{"compound": "Rb3Ca2H4F3", "space_group": "Immm", "method": "r²SCAN with spin–orbit coupling", "r2SCAN gap with the coupling [eV]": 4.27}
{"compound": "monoclinic Sr3Au4Sb2", "space_group": "C2/m, no. 12", "method": "r²SCAN+rVV10", "mean Bader basin volume (Sr) [Å³]": 19.1, "mean Bader basin volume (Au) [Å³]": 29.3, "mean Bader basin volume (Sb) [Å³]": 32.8}
{"compound": "tetragonal Ti6MnFe", "space_group": "I4/mmm, no. 139", "method": "r²SCAN", "shear modulus [GPa]": 57.8, "Young's modulus [GPa]": 151, "Poisson ratio": 0.31, "density [g/cm³]": 5.46, "hydrostatic bulk modulus [GPa]": 129, "universal anisotropy index": 0.75}
{"compound": "tetragonal LaNiGe", "space_group": "I41md, no. 109", "method": "r²SCAN", "electrons per atom (filled shells, Ge 4s)": 1.4, "band centre from the Fermi level (filled shells, Ge 4s) [eV]": -8.52, "electrons per atom (filled shells, Ge 4p)": 3.1, "band centre from the Fermi level (filled shells, Ge 4p) [eV]": -2.39}
{"compound": "rhombohedral Sc3ZrPd4", "space_group": "R-3m, no. 166", "method": "r²SCAN", "mean Bader charge (Sc) [e]": 1.60, "mean Bader charge (Zr) [e]": 1.62, "mean Bader charge (Pd) [e]": -1.60}
{"compound": "monoclinic Fe2GeI8", "space_group": "C2/m, no. 12", "method": "r²SCAN+U+rVV10", "volume [Å³/atom]": 39.0}
{"compound": "Ti2CoPt9", "space_group": "P4/mmm", "method": "r²SCAN", "volume [Å³/atom]": 14.9}
{"compound": "tetragonal TiVAu", "space_group": "P4/nmm, no. 129", "method": "r²SCAN", "colour CIELAB (L*)": 78, "colour CIELAB (a*)": 0.00, "colour CIELAB (b*)": -3, "colour CIELAB (C*)": 3}
{"compound": "tetragonal TiNbMn2", "space_group": "P4/mmm, no. 123", "method": "r²SCAN", "unscreened plasma energy of free electrons [eV]": 5.61, "lowest plasmon [eV]": 10.58, "sunlight absorbed by an opaque piece [%]": 42, "daylight through a 10 nm film [%]": 12, "width of hyperbolic range [eV]": 0.00, "mean interband ε2 from 800 to 2500 nm": 21}
{"compound": "triclinic C14H12Cl6Si2", "space_group": "P-1, no. 2", "method": "r²SCAN+rVV10", "gap slope with pressure [meV/GPa]": -74.7, "theoretical gap slope with log volume [eV]": 0.75, "theoretical least direct gap slope with log volume [eV]": 1.27, "hydrostatic bulk modulus [GPa]": 10.0}
{"compound": "tetragonal Sr2Pt4Sb3As", "space_group": "P-4m2, no. 115", "method": "r²SCAN", "states at Fermi level with spin-orbit coupling [per eV per atom]": 0.46}
{"compound": "trigonal KUVCl6", "space_group": "P-31c, no. 163", "method": "r²SCAN+U+rVV10", "other spins edge below the valence band top [eV]": 3.89, "other spins edge above the conduction band bottom [eV]": 0.57}
{"compound": "tetragonal La3Cu2In", "space_group": "P4/mmm, no. 123", "method": "r²SCAN", "permittivity at 633 nm (ε1)": -0.75, "permittivity at 633 nm (ε2)": 18}
{"compound": "trigonal Th2CH2", "space_group": "P-3m1, no. 164", "method": "r²SCAN", "unscreened plasma energy of free electrons [eV]": 3.58, "least unscreened plasma energy over polarisations [eV]": 3.43, "lowest plasmon [eV]": 14.19, "plasmonic quality −ε1/ε2 at 633 nm": 0.13, "sunlight absorbed by an opaque piece [%]": 54, "daylight through a 10 nm film [%]": 48}
{"compound": "hexagonal La3AgSnS7", "space_group": "P63, no. 173", "method": "r²SCAN shifted to the HSE06 gap", "refractive index at long wavelengths": 2.55, "electronic permittivity": 6.53, "refractive index at 589 nm": 2.71, "birefringence at long wavelengths": 0.031, "birefringence at 589 nm": 0.035, "Abbe number": 12}
{"compound": "orthorhombic Cd3(BO3)(PO4)", "space_group": "Pna21, no. 33", "method": "r²SCAN", "volume [Å³/atom]": 12.5}